First-principles data

Calculations on Zr3O4NF [Amm2, #38] with hybrid DFT (HSE06) yield a calculated Eg (direct) of 3.36 eV. Calculations on SiBCP [R3m, #160] with hybrid DFT (HSE06) yield a calculated Eg (direct) of 3.39 eV. With DFT (r2SCAN), we obtain for Cu4BaO5 [C2/m, #12] a calculated Eg (direct) of 0.77 eV. With hybrid DFT (HSE06), we obtain for Sb4B19O2N17Br5F [P1, #1] a calculated Eg (direct) of 1.62 eV.